When an O atom (bonded to 2 In, 1 Ga and 1 Zn; 3.29 Å from the defect) at an O vacancy (charge 0; the missing O was bonded to 2 In and 1 Zn; nearest metals In at 1.7 Å, Zn at 1.8 Å, In at 1.9 Å, In at 3.3 Å and Zn at 3.3 Å) in amorphous oxide with a metal composition of In:Ga:Zn = 3:1:1 is calculated with HSE06 on r2SCAN geometries (remark: such values missed their lab check; a learned potential made the glass; it may ionize in a larger cell; includes a lasting rearrangement of the glass), the quadrupole coupling C_Q of ¹⁷O is -2.58 MHz.
When a chlorine dopant on a nitrogen site in aluminium nitride (charge -1, spin 1/2, about Cs symmetry, nucleus: Al with 4 N at 1.92 to 2.03 Å, 2.69 Å from the atom with the most spin) is calculated with DD-PBE0 on HSE06 geometries (remark: the sign means little, as η is near 1), the quadrupole coupling eQVzz/h of ²⁷Al is -2.07 MHz.
When the band of the Si-H stretch of SiH bonded to C and two Cl (one mode per cell) at the reacting site after the step SiH2Cl2(g) → SiHCl2* + H* (at the two atoms of one dimer (bare Si and bare C)) on clean Si(001)-(2×1) surface (A_cell = 2.4 nm²) is calculated with r2SCAN+rVV10 (remark: the product may have lower forms), the harmonic wavenumber is 2216 cm-1, the anharmonic wavenumber (Morse estimate) is 2136 cm-1 and the harmonic wavenumber with D in place of H is 1594 cm-1.
When the reaction 1/2 [RhCl(CO)2]2(g) + 2 AlI3(g) → RhAl(s) + AlClI2(g) + 2 CO(g) + 2 I2(g) is calculated with ωB97M-V with measured sublimation enthalpies and rev-vdW-DF2's formation energy of the solid (remark: this method missed its lab check), the reaction enthalpy at 298 K is 1.45 eV.
When the reaction Co(iPr-dad)2* → Co(CH3CH(CH3)NCHCNCH(CH3)CH3)(iPr-dad)* + H* on Si-terminated CoSi2(111) (iPr-dad: 1,4-diisopropyl-1,4-diazabutadiene) is calculated with harmonic transition-state theory on optB88-vdW//rev-vdW-DF2 (remark: the same calculation in rev-vdW-DF2 missed its lab check on barriers), the log10 of the forward rate constant in s⁻¹ (200 °C) is 4.6, the log10 of the forward rate constant in s⁻¹ (300 °C) is 6.1, the log10 of the forward rate constant in s⁻¹ (400 °C) is 7.1 and the log10 of the reaction probability per collision from the gas (300 °C) is -0.3.
When an isolated pair of neutral F and Ge atoms (lowest electronic state found) is calculated with scalar-relativistic r2SCAN, the energy of the next electron configuration found above the lowest (0.15 Å apart) is 0.19 eV, the energy of the next electron configuration found above the lowest (0.2 Å apart) is 0.21 eV, the energy of the next electron configuration found above the lowest (0.25 Å apart) is 0.30 eV, the energy of the next electron configuration found above the lowest (0.3 Å apart) is 0.56 eV, the energy of the next electron configuration found above the lowest (0.35 Å apart) is 0.68 eV and the energy of the next electron configuration found above the lowest (0.45 Å apart) is 0.22 eV.
When La-substituted Hf site in an a-HfO2 layer stack contacted by Ti3AlC(001) electrodes (2.7 Å from the terminating plane of the electrode at interface 1, local bonding 1 Al + 5 O, density per area 7.2×10¹³ cm⁻²) is calculated with r2SCAN meta-GGA (remark: one site in one model; not checked against measurements), the formation energy at the electrode's Fermi level (against double hcp La and hcp Hf) is -0.80 eV.
When solid Mo(C2HF2N)(CO)5 (C2HF2N has SMILES [C-]#[N+]C(F)F) (molecular crystal, SG P-1, 2 f.u./primitive cell, hypothetical packing modeled on the Cr analog) is calculated with rev-vdW-DF2 (remark: this method missed its lab check on differences between like compounds; melting and decomposition are ignored; this method overstates metal-organics' vapor pressures, on average over tenfold; a very soft mode may overstate the entropy and pressure; this functional's sublimation energies depend on the pseudopotentials), the log10 of the vapor pressure in Pa (-75 °C) is -3.1, the log10 of the vapor pressure in Pa (-25 °C) is 1.5, the log10 of the vapor pressure in Pa (25 °C) is 4.4 and the sublimation temperature at a vapor pressure of 1 Torr is 258 K.
When the Frank partial of vacancy type in BP (F-43m) (Burgers vector 1/3⟨111⟩, line along ⟨110⟩, fault plane (111), core structure: 5/7 ring, with every atom fourfold, dipole array with cores 13 Å apart) is calculated with r2SCAN meta-GGA (remark: not checked against measurements), the lowest change in an atom's Voronoi volume from the bulk (at the B core) is -12.3 % and the highest change in an atom's Voronoi volume from the bulk (at the B core) is 11.6 %.
We ran B2GP-PLYP-D3(BJ)//ωB97X-D3(BJ) on gaseous Ru(PhEt) (name: (ethylbenzene)ruthenium) (remark: not checked against measurements) and found that its vertical ionization energy is 6.23 eV, its adiabatic ionization energy is 6.16 eV, its vertical electron affinity is 0.44 eV, its adiabatic electron affinity is 0.49 eV and its anion vertical detachment energy is 0.45 eV.
We ran PBEsol (partly with r2SCAN force constants) + T-matrix and Boltzmann transport on a copper dopant on an aluminum site in alpha-aluminum(III) oxide (charge state 0, 2 unpaired spins, defect concentration 1e20 cm⁻³) (remark: the same calculation in r2SCAN missed its lab check; leaves out scattering by the defect's spin or reorientation) and found that its lattice thermal conductivity at 300 K (perpendicular to c) is 31.8 W/(m K) and its lattice thermal conductivity at 300 K (along c) is 32.0 W/(m K).
We ran LC-ωPBE-D3(BJ)/SMD//B3LYP-D4 on the aqueous cleavage of the Si-Si bond of SiH3-SiH3 (a cluster model of silicon) by F⁻ with NH4⁺ (3 further explicit waters, etchant at 1 mol/L, its parts already together, a second alternative to the lowest path found, associative path) (remark: this method missed its lab check) and found that its Gibbs energy barrier at 25 °C (largest rise from the reactants or any minimum reached first) is 117.1 kJ/mol.
When a single interstitial Au atom in a-Ta50C25N25 (geometry-optimized from the largest cavities, site average) is calculated with r2SCAN meta-GGA (remark: a learned potential made the glass), the Bader charge of Au (at the easiest hop's saddle) is -0.64 e, the Bader volume of Au (at the easiest hop's saddle) is 20.5 Å³, the magnetic moment of Au (at the easiest hop's saddle) is 0.0 μB and the distance from Au to its nearest atom (at the easiest hop's saddle) is 2.16 Å.
When C2H5(ads) → CH3(ads) + CH2(ads) on δ-Ni2Si(100) with Ni termination, axes b < a < c is calculated with harmonic transition-state theory on optB88-vdW//rev-vdW-DF2 (remark: the same calculation in rev-vdW-DF2 missed its lab check on barriers), the log10 of the forward rate constant in s⁻¹ (200 °C) is 2.8, the log10 of the forward rate constant in s⁻¹ (300 °C) is 4.7, the log10 of the forward rate constant in s⁻¹ (400 °C) is 6.0 and the log10 of the backward rate constant in s⁻¹ (300 °C, per site at unit coverages) is 7.9.
When the etch step (*O)2Si(OH)2 + H2O(g) → (*O)Si(OH)3 + *OH (H2O breaking the Si-O back bond, with a neighbouring group of the surface as the proton's relay; once the site has reacted with 1 H2O) on amorphous SiO2 with a surface OH density of 4.1 nm⁻² (surface Si with pre-reaction bonds to O of 1.61, 1.63, 1.63 and 1.63 Å, of which the 1.63 Å one breaks, lateral cell area 1.45 nm²) is calculated with r2SCAN+rVV10 (remark: one patch of a glass that a learned potential made; one site of one small amorphous model; the surface is metastable, as it has a lower form), the lower bound on the transition state's imaginary frequency is 734 cm-1.
When a Ga atom (bonded to 4 O; 2.77 Å from the defect) at interstitial H (charge -1; as H on metal; nearest metals In at 1.8 Å, Zn at 1.8 Å, Ga at 2.8 Å, In at 2.9 Å and Zn at 3.0 Å) in amorphous oxide with a metal composition of In:Ga:Zn = 4:2:3 is calculated with r2SCAN meta-GGA (remark: such values missed their lab check; a learned potential made the glass; usually not the lowest form at this charge), the quadrupole coupling C_Q of ⁷¹Ga is -23.4 MHz and the field-gradient asymmetry η is 0.60.
We ran transition-state theory on rev-vdW-DF2//r2SCAN+rVV10 on the reaction Hf(MeCp)2Me(OMe) → C14H19HfO* + H* (by C-H scission; Hf(MeCp)2Me(OMe) = methoxo(methyl)bis(methylcyclopentadienyl)hafnium) at a full inhibitor layer of butanethiol (bound by BuSH → C4H9S* + ½ H2; 5.7 per nm²) on clean (0001) surface of ruthenium (1.57 nm² supercell, gas pressure 10 Pa) (remark: not checked against measurements; a surface atom is drawn up, over an unknown barrier; from a constrained structure, not a true saddle; the inhibitors move aside, over an unknown barrier; with estimated vibrations) and found that its log10 of the rate constant of the reaction from the adsorbed state in s⁻¹ (250 °C) is -54.0.
We ran transition-state theory on HSE06-D3(BJ)//r2SCAN+rVV10 on the reaction SiH2Cl* → SiH2* + Cl* (decomposition of an adsorbed fragment; the group's Cl moves to a surface Si atom that is three or more bonds from its site, and its Si atom bonds to a surface Si atom that is two bonds from its site) at the two atoms of one dimer (Si-SiH2Cl and Si-Cl) on otherwise clean Si(001)-2×1 with one Ge atom in the nearest top site of the same kind that isn't bonded to the site (lateral cell area of 2.36 nm²) (remark: r2SCAN+rVV10 missed its lab check on barriers; the path was followed in a higher electronic state) and found that its log10 of the rate constant of crossing the barrier in s⁻¹ (400 °C) is 6.4, its log10 of the rate constant of crossing the barrier in s⁻¹ (600 °C) is 7.7, its log10 of the rate constant of crossing the barrier in s⁻¹ (800 °C) is 8.5 and its log10 of the rate constant of crossing the barrier in s⁻¹ (1000 °C) is 9.1.
We ran DFT (PBEsol) on Sn_4 on clean Ti-terminated TiN(111) (most stable three-dimensional or standing geometry) (remark: the slab's magnetism may be an artefact) and found that its shortest Sn-Sn distance within the cluster is 2.90 Å, its shortest distance to a surface Ti atom is 2.64 Å, its net Bader charge on the cluster is -1.61 e, its net Hirshfeld spin moment on the cluster is 0.0 μB and its adhesion energy against the free cluster frozen in this shape (positive if bound) is 9.92 eV.
We ran r2SCAN-D4//ωB97X-D3(BJ) on the gas-phase electron-impact dissociative ionization AlH2(NH3) + e⁻ → H⁺ + AlH(NH3) + 2e⁻ (remark: not checked against measurements) and found that its thermochemical threshold energy at 0 K is 16.35 eV.
When a Zn atom (bonded to 4 O; 3.97 Å from the defect) at an O vacancy (charge +2; the missing O was bonded to 2 In and 1 Zn; nearest metals In at 2.2 Å, Ga at 2.4 Å, Zn at 2.7 Å, Ga at 3.0 Å and In at 3.0 Å) in amorphous InGaZnO4 is calculated with r2SCAN meta-GGA (remark: such values missed their lab check; a learned potential made the glass), the quadrupole coupling C_Q of ⁶⁷Zn is 25.8 MHz and the field-gradient asymmetry η is 0.24.
We ran PBEsol + Landauer transport on the Al-terminated θ-CuAl2(110) / 4 atomic planes of bcc W(110) / Al-terminated θ-CuAl2(110) junction (listed from the bottom up, matched at 4:11:4 surface cells, strained by up to 3%, each crystal's close-packed rows turned from the last one's by 14° then 14°) (remark: the same calculation in r2SCAN missed its lab check on sharp joins of pure metals; an idealized interface; may not be converged; a lower structure may exist) and found that its specific resistance is 3.83 fΩ m², its mean electron reflection probability is 77.7 % and its Landauer conductance per area is 0.2031 ×10¹⁵ S/m².
We ran ωB97M-V//ωB97X-D3(BJ) on the gas-phase dissociation MnO(OH)2⁺ → Mn(OH)2⁺ + O (remark: not checked against measurements; unsure, as CCSD(T) disagrees; a ground state's spin is unsure; spin-contaminated) and found that its dissociation energy at 0 K is 2.14 eV.
When polar orthorhombic (Pca21) ZrO2 with Y on 6.25% of the cation sites and Ta on 6.25% of the cation sites (0 GPa, Zr28Y2Ta2O64 quasirandom supercell, single configuration, single domain, 1-axis on the long axis, 3-axis on the polarization vector as defined from cubic fluorite) is calculated with r2SCAN meta-GGA (remark: not checked against measurements), the piezoelectric constant e33 is -1.53 C/m², the piezoelectric constant e31 is -2.06 C/m², the piezoelectric constant e32 is -1.88 C/m², the piezoelectric constant e15 is -0.31 C/m² and the piezoelectric constant e24 is 0.76 C/m².
We ran r2SCAN on r2SCAN+rVV10 geometries on a surface O atom (bonded to H and Hf, and to Ru of the adsorbate; accepting an H bond from O; 0.1 Å above the adsorbate-free surface's top heavy atom) beside the adsorbed product of the step Ru(chd)(CO)3 → Ru(chd)(CO)2* + CO (chd = 1,3-cyclohexadiene) on hydroxyl-covered monoclinic HfO2(-111) with OH densities of 2.3 nm⁻² (terminal) and 2.3 nm⁻² (bridging) (areal coverage of 0.76 per square nanometer) (remark: the product may have lower forms) and found that its Bader charge of O (ground state) is -1.26 e and its Bader charge of O (with the core hole, counting its charge) is -0.85 e.
When eta-Sn4Au (Ccce, No. 68) (r2SCAN-relaxed structure, c < a < b) is calculated with HSE06 hybrid DFT, the ballistic conductance per area (across the (111) plane) is 0.530 ×10¹⁵ S/m².
When an O atom (bonded to 4 Zn at 1.91 to 2.03 Å) in amorphous oxide with a metal composition of In:Ga:Zn = 1:1:4 (undefected host, quenched structure no. 3) is calculated with HSE06 on r2SCAN geometries (remark: such values missed their lab check; a learned potential made the glass), the quadrupole coupling C_Q of ¹⁷O is 2.03 MHz.
We ran a collision-limit estimate on PBE0-D3(BJ) on the gas-phase reaction Ir(hfac)3 → Ir(hfac)2 + hfac (hfac: hexafluoroacetylacetonato) (remark: not checked against measurements) and found that its log10 of an upper bound on the high-pressure rate constant in s⁻¹ (200 °C) is -14.0, its log10 of an upper bound on the high-pressure rate constant in s⁻¹ (300 °C) is -7.6 and its log10 of an upper bound on the high-pressure rate constant in s⁻¹ (400 °C) is -3.2.
We ran transition-state theory on PBE0-D3(BJ) on the gas-phase reaction BF3 + NH3 → BF2(NH2) + HF (remark: not checked against measurements; the barrier from the reactants' complex may be much higher) and found that its log10 of the rate per molecule in s⁻¹ under 100 Pa of the co-reactant (200 °C) is -3.2, its log10 of the rate per molecule in s⁻¹ under 100 Pa of the co-reactant (300 °C) is -2.1 and its log10 of the rate per molecule in s⁻¹ under 100 Pa of the co-reactant (400 °C) is -1.3.
When a Zn atom (bonded to 5 O; 3.68 Å from the defect) at interstitial H (charge -1; as H on metal; nearest metals Zn at 1.6 Å, Zn at 1.8 Å, In at 2.2 Å, Zn at 2.6 Å and Zn at 3.4 Å) in amorphous InZnO_x (In/Zn = 1/3) is calculated with LAK on r2SCAN geometries (remark: such values missed their lab check; a learned potential made the glass; usually not the lowest form at this charge; includes a lasting rearrangement of the glass), the quadrupole coupling C_Q of ⁶⁷Zn is -15.9 MHz.
We ran r2SCAN+rVV10 on a Si atom (bonded to 4 N) of gaseous tetrakis(isocyanato)silane (Si(NCO)4) (one molecule in free space) and found that its shortest bond length Si-N is 1.68 Å and its longest bond length Si-N is 1.69 Å.
When tetrakis(dimethylamido)hafnium adsorbed on a full inhibitor layer of acetic acid (bound by AcOH + OH* → C2H3O2* + H2O; 5.6 per nm²) on model native oxide of Cu: Cu2O(100), bridging OH coverage 5.6 per nm² (slab cell with a surface area of 1.43 nm²) is calculated with r2SCAN+rVV10 (remark: not checked against measurements), the molecular adsorption energy (negative if bound) is -0.59 eV.